Crystal & Symmetry & System & Functional & Remark & Result \\
\hline
corundum (Al₂O₃) & - & germanium–lanthanum defect pair (Ge_Al–La_Al), ground-state structure at each charge state q & HSE06 & not checked against measurements & lowest of the three principal elastic dipole components, charge -1, Fermi level pinned to the VBM (positive = lattice dilation) 22.9 eV; intermediate principal value of the force dipole tensor (elastic dipole, positive for dilation of the crystal) in the -1 charge state, EF at the valence band top 57.5 eV; P1 in the -1 charge state for EF = Ev (elastic dipole principal values ordered P1 ≥ P2 ≥ P3, positive for dilatation of the crystal) 61.5 eV \\
wurtzite GaN & P63mc & P on N's site next to interstitial N, charge -1, C1 symmetry, local vibrational mode: the 2nd highest of 3 found about its light atoms, in a phonon gap & PBEsol at r²SCAN's lattice & its lab check passed, but had no case like this & ν_harm 390 1/cm \\
hydroxylated α-cristobalite SiO₂(101) (single silanols, 4.9 OH/nm²) & - & band of the Hf-Cl stretch of Cl bonded to Hf (the lower in wavenumber of 2 such; one mode per cell) at the reacting site after the step Si-O-H* + HfCl4 → Si-O-HfCl3* + HCl (earlier: SiCl4 binds at O-H and loses Cl as HCl, then H2O replaces the grafted group's Cl with OH, releasing HCl (three times)), lateral cell size 1.6 nm² & PBEsol & the product may have lower forms & average length of the stretching bonds 2.392 Å \\
polar Pca2_1 Hf₀.₅Zr₀.₅O₂(111) slab between the (0001) faces of two ruthenium electrodes shorted together & - & 6 cation planes thick, ordered alloy, hcp Ru strained to fit the film, abrupt single-domain model, polarization counted from cubic fluorite, with Mo in place of all the outermost cations and 1 O added for each outermost cation at its top interface, polarized toward the top interface & RPBE on r²SCAN+rVV10 geometries & not checked against measurements; rough, as the potential in the film isn't linear; the film became distorted at an interface & out-of-plane electric field in the film (negative when opposite to the polarization) 2.1 MV/cm \\
gaseous BH2(NCO) & - & name: (isocyanato)borane & binary-encounter-Bethe (BEB) theory on G0W0 levels//ωB97X-D3(BJ) & not checked against measurements & total EI cross section (100 eV) 6.99 Å²; total EI cross section (200 eV) 5.79 Å²; total EI cross section (500 eV) 3.52 Å²; total EI cross section (1000 eV) 2.16 Å² \\
rutile TiO2 with 1 Al for Ti and 1 interstitial H in 8 formula units & - & lowest arrangement found, (101) film clamped to the lattice of SnO2, space group P1, the ideal rutile cell's axes & PBEsol & not checked against measurements; for one orientation of the dopants; the film keeps a shear from its dopants' order & unit-cell dimension a 4.845 Å; b-axis length 4.706 Å; lattice constant c 2.907 Å \\
amorphous 1:4:1 indium-gallium-zinc oxide & - & Ga atom (bonded to 5 O at 1.86 to 2.00 Å), melt-quench model no. 8, without defects & r2SCAN & such values missed their lab check; a learned potential made the glass & ⁷¹Ga NMR quadrupolar coupling parameter C_Q -7.2 MHz; asymmetry parameter η of the electric field gradient tensor 0.51 \\
bixbyite In₂O₃ & - & germanium–zinc defect pair (Ge_In–Zn_In), charge 0, on the In site with 6 O at 2.18 Å and the In site with 6 O at 2.13 to 2.23 Å, atom: Ge with 6 O at 1.88 to 2.00 Å, part of the defect & HSE06 ΔSCF on r²SCAN geometries & such values missed their lab check & Ge 2p core-level binding energy shift relative to substitutional Ge on the In site in charge state +1 -0.53 eV \\
layered hexagonal GaN alloyed with Zn and Hf (8.33% and 8.33% of the cation sublattice, respectively), flat layers imposed & - & epitaxial constraint: wurtzite-phase (0001), biaxial strain 0%, single quasirandom configuration, Ga₄₀Zn₄Hf₄N₄₈ & HSE06 on r²SCAN+rVV10 geometries & not checked against measurements & valence-band edge referenced to that of the wurtzite film, with anion-site alignment 0.32 eV; E_CBM − E_CBM(wurtzite film), aligned at the anions 0.15 eV \\
wet-etch step in which aqueous H₃O⁺ breaks the Si-Cl bond of Si(SiH₃)₃-Cl (a model cluster for silicon previously etched with a halogen) by acid hydrolysis & - & 1 additional explicit water molecule(s), etchant 1 mol/L, direct mechanism without adduct & DLPNO-CCSD(T)/CBS//B3LYP-D4 plus ωB97M-V/SMD solvation & this method missed its lab check; the change with temperature is unreliable; rough, as its top isn't a saddle; with so few waters the barrier may be far off & log10 of the pseudo-first-order Eyring rate constant per bond in s⁻¹ at 80 °C and 1 mol/L etchant -6.6; log10 of the pseudo-first-order Eyring rate constant per bond in s⁻¹ at 160 °C and 1 mol/L etchant -4.4 \\
amorphous In-Ga-Zn oxide (In:Ga:Zn = 5:1:6) & - & Zn atom (bonded to 4 O; 3.73 Å from the defect) at an O vacancy (charge 0; the missing O was bonded to 2 In and 2 Zn; nearest metals In at 1.8 Å, In at 1.9 Å, Zn at 2.0 Å, Zn at 2.6 Å and Ga at 3.7 Å) & r2SCAN & such values missed their lab check; a learned potential made the glass & ⁶⁷Zn quadrupole coupling C_Q (eQV_zz/h) 18.1 MHz; asymmetry parameter η of the electric field gradient tensor 0.60 \\
parallel GaS homobilayer undergoing a sliding-induced stacking transition from AbbA BccB to AbbA CaaC & - & 1 GPa pressure applied perpendicular to the layers, first letter is the lowest site, anion sites in capitals & optB86b-vdW & not checked against measurements; this method probably binds layers somewhat too strongly & potential energy barrier for sliding one layer over the other 21.22 meV per unit cell; activation energy per unit area for layer sliding 1.899 meV/Å² \\
TiN(001)/monoclinic ZrO₂(010)/TiN(001) capacitor with excess oxygen (5.5 atoms/nm²) & - & added Al atom (bonded to 2 O at 1.71 to 1.84 Å and 2 N at 1.90 to 1.91 Å; 1.0 Å outside the electrode's outer plane) at Al on Ti's site (1.0 Å outside the electrode's outer plane) in a stack & LAK ΔSCF on r²SCAN geometries & atoms' shifts narrowly missed their lab check; one small model of the interface; atoms move off their sites; the oxide's binding energies are probably too high & Al 2p BE (vs. EF, calibrated to one measured line) 73.87 eV \\
Ni₃Si & Pm3̄m, no. 221 & silver at an interstitial site & optB86b-vdW on r²SCAN geometries & not checked against measurements; it pushes an atom of Ni off its site & solution energy of Ag relative to bulk Ag 4.68 eV \\
β-Si₃N₄ & P6₃/m, no. 176 & silver replacing silicon, charge -2, spin 1/2, about Cs symmetry, nucleus: N with 2 Si at 1.63 to 1.64 Å and 1 Ag at 2.09 Å, 2.09 Å from the atom with the most spin, mean of 2 alike & r²SCAN on HSE06 geometries & - & ¹⁴N quadrupole coupling constant e²qQ/h -0.80 MHz; Voronoi atomic spin population ρ 0.050 electrons \\
HfO₂/SiO₂ on strained Si₀.₇₅Ge₀.₂₅(001) with the in-plane lattice constant of Si & - & Si atom (bonded to 1 H at 1.49 Å, 2 Si at 2.35 Å and 1 Ge at 2.40 Å; bonded to the added H; 1.5 Å into the Si0.75Ge0.25 from the Si0.75Ge0.25/SiO2 interface at the channel's upper face) at a Si vacancy with added H (charge -1; 2.6 Å into the Si0.75Ge0.25 from the Si0.75Ge0.25/SiO2 interface at the channel's upper face) in a stack & r²SCAN ΔSCF on HSE06 geometries & atoms' shifts narrowly missed their lab check; one small model of the interface; the alloy is an ordered stand-in; the frozen core made Si's shifts 12% too large in test molecules & EB(Si 2p, with defect) − EB(Si 2p, same atom without defect) -0.30 eV \\